Within DFT-LDA, monoclinic AlIn3N6Sc2 (P2/m, no. 10) is found to have a formation energy of -0.98 eV per atom.